DFT results

compound & symmetry & system & theory & remark & result & experimental value \\
\hline
C$_{10}$H$_{15}$N$_3$S$_8$ & P1, No. 1 & - & HSE06+D3 & - & mass per unit volume 1.542 g/cm^3; mean distance to the closest neighbouring atom 1.244 Å; a-axis length 6.031 Å; b 8.695 Å; c 9.574 Å; mean distance between the S site and its first-shell neighbors 1.548 Å & - \\
RuLaLiCsO$_6$ & F$\bar{4}$3m, No. 216 & - & DFT (r2SCAN) & - & mass per unit volume 5.080 g/cm^3; mean distance to the closest neighbouring atom 2.162 Å; a-axis length 8.537 Å; average distance from the Li site to its 12 nearest neighbors 3.029 Å & - \\
CrRb$_3$Te$_4$ & I$\bar{4}$3m, No. 217 & - & DFT (PBEsol) & - & mass per unit volume 4.310 g/cm^3; mean distance to the closest neighbouring atom 2.858 Å; a-axis length 8.577 Å; mean distance between the Te site and its first-shell neighbors 2.472 Å & - \\
In2SnF6 & C2/m & - & DFT (PBEsol) & - & mass per unit volume 4.718 g/cm^3; mean distance to the closest neighbouring atom 2.102 Å; a-axis length 6.862 Å; b 7.603 Å; c 6.654 Å; lattice angle β of the conventional cell 110.3 degrees & - \\
Pd$_2$S$_3$ & R$\bar{3}$m, No. 166 & - & r2SCAN+rVV10 & - & mass per unit volume 5.920 g/cm^3; mean distance to the closest neighbouring atom 2.363 Å; a-axis length 3.574 Å; c 47.01 Å; average distance from the S site to its 3 nearest neighbors 2.369 Å & - \\
ZnMn & P4/mmm, No. 123 & - & DFT (r2SCAN) & - & mass per unit volume 7.004 g/cm^3; mean distance to the closest neighbouring atom 2.691 Å; a-axis length 2.794 Å; c 3.653 Å; average distance from the Zn site to its 12 nearest neighbors 2.725 Å & - \\
FeSCl & C2/m, No. 12 & - & rev-vdW-DF2 & - & mass per unit volume 3.918 g/cm^3; mean distance to the closest neighbouring atom 2.252 Å; a-axis length 11.40 Å; b 3.271 Å; c 5.672 Å; lattice angle β of the conventional cell 98.58 degrees & - \\
Ge4SnS3Te2 & R3m & - & r2SCAN+rVV10 & - & mass per unit volume 5.285 g/cm^3; mean distance to the closest neighbouring atom 2.683 Å; a-axis length 3.989 Å; c 52.02 Å; average distance from the Ge site to its 6 nearest neighbors 2.868 Å & - \\
MgCd$_2$Se$_3$ & Immm, No. 71 & - & hybrid DFT (HSE06) & - & mass per unit volume 6.058 g/cm^3; mean distance to the closest neighbouring atom 2.785 Å; a-axis length 3.974 Å; b 5.619 Å; c 11.93 Å; average distance from the Cd site to its 6 nearest neighbors 2.829 Å & - \\
RhIr$_3$LaCa & R$\bar{3}$m, No. 166 & - & DFT (r2SCAN) & - & mass per unit volume 12.86 g/cm^3; mean distance to the closest neighbouring atom 2.837 Å; a-axis length 5.369 Å; c 26.65 Å; average distance from the La site to its 16 nearest neighbors 3.203 Å & - \\
SrCaCu2Al6 & Amm2 & - & DFT (r2SCAN) & - & mass per unit volume 3.534 g/cm^3; mean distance to the closest neighbouring atom 2.630 Å; a-axis length 5.947 Å; b 5.943 Å; c 11.08 Å; average distance from the Cu site to its 5 nearest neighbors 2.501 Å & - \\
SrPbOSe2 & Pnma & - & DFT (r2SCAN) & - & mass per unit volume 6.314 g/cm^3; mean distance to the closest neighbouring atom 2.489 Å; a-axis length 7.847 Å; b 4.116 Å; c 15.27 Å; average distance from the Pb site to its 2 nearest neighbors 2.329 Å & - \\
PdCuSn6 & R-3 & - & DFT (r2SCAN) & - & mass per unit volume 7.680 g/cm^3; mean distance to the closest neighbouring atom 2.646 Å; a-axis length 6.410 Å; c 16.08 Å; average distance from the Cu site to its 6 nearest neighbors 2.640 Å & - \\
La$_2$Na$_2$SbCl$_5$ & I4/mmm, No. 139 & - & r2SCAN+D3(BJ) & - & mass per unit volume 3.064 g/cm^3; mean distance to the closest neighbouring atom 2.882 Å; a-axis length 6.140 Å; c 17.90 Å; average distance from the Sb site to its 6 nearest neighbors 3.114 Å & - \\
PtCu & P213 & - & DFT (r2SCAN) & - & mass per unit volume 15.58 g/cm^3; mean distance to the closest neighbouring atom 2.536 Å; a-axis length 4.796 Å; average distance from the Cu site to its 7 nearest neighbors 2.568 Å & PtCu (hongshiite, R-3m): density = 15.75 g/cm³ \\
manganese silicon nitride & R$\bar{3}$m, No. 166 & - & DFT (r2SCAN) & not the ground state & mass per unit volume 4.585 g/cm^3; mean distance to the closest neighbouring atom 1.808 Å; a-axis length 2.873 Å; c 16.88 Å; average distance from the Si site to its 2 nearest neighbors 1.755 Å & MnSiN2 (β-NaFeO2 type, Pna21): density = 4.22 g/cm³ (directly measured, not X-ray) \\
Ni$_2$RuAgC & P4/mmm, No. 123 & - & DFT (r2SCAN) & - & mass per unit volume 9.538 g/cm^3; mean distance to the closest neighbouring atom 2.098 Å; a-axis length 3.856 Å; c 3.962 Å; average distance from the Ag site to its 12 nearest neighbors 2.752 Å & - \\
GaRb$_6$BAs$_4$ & C2, No. 5 & - & hybrid DFT (HSE06) & - & mass per unit volume 3.192 g/cm^3; mean distance to the closest neighbouring atom 2.744 Å; a-axis length 10.94 Å; b 9.740 Å; c 9.215 Å; lattice angle β of the conventional cell 108.9 degrees & - \\
UFe4B & P6/mmm & - & DFT (PBEsol) & doubtful & mass per unit volume 11.33 g/cm^3; mean distance to the closest neighbouring atom 2.221 Å; a-axis length 4.837 Å; c 6.831 Å; mean distance between the Fe site and its first-shell neighbors 2.211 Å & - \\
Hg$_2$BeMgTe$_4$ & P3m1, No. 156 & - & DFT (PBEsol) & - & mass per unit volume 6.295 g/cm^3; mean distance to the closest neighbouring atom 2.669 Å; a-axis length 4.425 Å; c 14.70 Å; average distance from the Hg site to its 4 nearest neighbors 2.784 Å & - \\
C16H4Cl4P4 & P-1 & at 1.5 GPa & rVV10 & - & mass per unit volume 2.041 g/cm^3 & - \\
CuRhF$_6$ & C2/m, No. 12 & C2/m chemical order, 33% hetero-pairs & r2SCAN+rVV10 & - & mass per unit volume 4.889 g/cm^3; mean distance to the closest neighbouring atom 1.918 Å; a-axis length 9.738 Å; b 8.152 Å; c 7.879 Å; lattice angle β of the conventional cell 114.0 degrees & - \\
NiK$_4$O$_4$ & C2/m, No. 12 & collinear AFM, moments changing sign from one (001) plane to the next & DFT (r2SCAN) & - & mass per unit volume 2.939 g/cm^3; mean distance to the closest neighbouring atom 2.188 Å & - \\
Mo$_6$TaNb$_2$ & C2/m, No. 12 & - & DFT (PBEsol) & - & mass per unit volume 10.88 g/cm^3; mean distance to the closest neighbouring atom 2.728 Å; a-axis length 13.07 Å; b 4.476 Å; c 5.273 Å; lattice angle β of the conventional cell 111.2 degrees & - \\